Q: What does r2SCAN give for MoTa5 (Cmmm, orthorhombic) (pressure: 12 GPa)?
A: The largest Mo–ligand distance in the first coordination shell is 2.793 angstrom and the volumetric strain is -5.051 %.

Q: What does r2SCAN give for La2Mo4O15 (P21/c, monoclinic) (+1% biaxial strain parallel to (001))?
A: The largest Mo–ligand distance in the first coordination shell is 1.819 angstrom and the perpendicular strain ε_⊥ along the (001) normal is -0.770 %.

Q: What does r2SCAN give for Mo5Nb2 (C2/m, monoclinic) (-3% biaxial strain parallel to (001))?
A: The largest Mo–ligand distance in the first coordination shell is 2.793 angstrom and the perpendicular strain ε_⊥ along the (001) normal is 2.618 %.

Q: What does r2SCAN+rVV10 give for molybdic anhydride-II (P21/m, monoclinic) (-0.5% biaxial strain parallel to (001))?
A: The largest Mo–ligand distance in the first coordination shell is 1.935 angstrom and the perpendicular strain ε_⊥ along the (001) normal is 0.723 %.

Task: estimate the r2SCAN+rVV10 result for Mo3S2Te6W (Imm2, orthorhombic) (+0.5% biaxial strain parallel to (010)).
Answer: largest Mo–ligand distance in the first coordination shell 2.742 angstrom and perpendicular strain ε_⊥ along the (010) normal -0.265 %

Task: estimate the r2SCAN result for Mo2NiPt (Pmm2, orthorhombic) (pressure: 2 GPa).
Answer: largest Mo–ligand distance in the first coordination shell 2.829 angstrom and volumetric strain -0.719 %

Q: What does r2SCAN give for AlMo12Ti (P2/m, monoclinic) (pressure: 12 GPa)?
A: The largest Mo–ligand distance in the first coordination shell is 3.124 angstrom and the volumetric strain is -4.385 %.

Q: What does r2SCAN give for Co4MoRhRuTa (Amm2, orthorhombic) (under uniaxial strain of -3% in the [100] direction)?
A: The largest Mo–ligand distance in the first coordination shell is 2.733 angstrom and the mean transverse strain ε_trans is 0.835 %.

Task: estimate the r2SCAN+D3(BJ) result for MoSeTe (Pm, monoclinic) (-1% biaxial strain parallel to (001)).
Answer: largest Mo–ligand distance in the first coordination shell 2.854 angstrom and perpendicular strain ε_⊥ along the (001) normal 1.200 %

Q: What does r2SCAN+D3(BJ) give for Mo3SSe5 (Cm, monoclinic) (+1.5% biaxial strain parallel to (001))?
A: The largest Mo–ligand distance in the first coordination shell is 2.541 angstrom and the perpendicular strain ε_⊥ along the (001) normal is -0.473 %.

Q: What does r2SCAN give for CuIrMoW (Pmm2, orthorhombic) (under uniaxial strain of +1% in the [010] direction)?
A: The largest Mo–ligand distance in the first coordination shell is 2.828 angstrom and the mean transverse strain ε_trans is -0.267 %.

Task: estimate the r2SCAN result for Co3Ge3MoSi (P1, triclinic).
Answer: largest Mo–ligand distance in the first coordination shell 2.911 angstrom